{"compound": "L1₀-ordered AgAu", "method": "DFT-PBE", "frequency of the lowest Γ-point optical mode (negative values denote imaginary frequencies) [1/cm]": 89.45}
{"compound": "3C-silicon carbide", "space_group": "F-43m, No. 216", "system": "biaxial ε_∥ = -3%, (111) plane", "experimental value": "unstrained SiC (zincblende, F-43m): electron mass = 0.31 m_e", "method": "GFN1-xTB (tight binding)", "electron band mass [m_0]": 0.42}
{"compound": "TiMoN₂", "space_group": "P4/mmm, No. 123", "method": "rev-vdW-DF2", "calculated electronic band gap [eV]": 0.00}
{"compound": "WMo2VSe8", "space_group": "Pm", "method": "DFT-PBE", "remark": "doubtful: it includes the strain energy of another functional's geometry", "formation energy [eV/atom]": -0.54}
{"compound": "VBiC₂", "space_group": "P6₃mc, No. 186", "system": "biaxial ε_∥ = -2.4%, (0001) plane", "method": "PBE+D3(BJ)", "remark": "without LO-TO splitting", "top zone-centre optical mode [1/cm]": 743}
{"compound": "SnGeSi₄O₁₂", "space_group": "C2, No. 5", "method": "DFT-PBEsol", "formation energy [eV/atom]": -2.42}
{"compound": "Mo2ReS3Se3", "system": "sheet, +2% biaxial strain in its plane", "method": "DFT-PBE", "remark": "doubtful", "WF [eV]": 4.09}
{"compound": "GaAl2BN4", "space_group": "P3m1", "method": "DFT-PBE", "static ε_r": 12.5}
{"compound": "Zn6S5Se", "space_group": "P3m1", "method": "DFT (LDA)", "atomic volume [Å^3/atom]": 19.2}
{"compound": "HfAgSn", "space_group": "P-62m", "method": "DFT-r2SCAN", "mean density of states in a window of roughly ±0.2 eV centred on E_F [states/eV per atom]": 0.752}
{"compound": "ordered Zn₀.₂₅Cd₀.₇₅Se", "space_group": "P-43m, No. 215", "method": "PBE0@PBE", "calculated min. direct gap [eV]": 2.348}
{"compound": "manganese chloride", "space_group": "C2/m, No. 12", "system": "under uniaxial strain of +1% in the [100] direction", "method": "vdW-DF-cx", "atomic volume [Å^3/atom]": 21.5}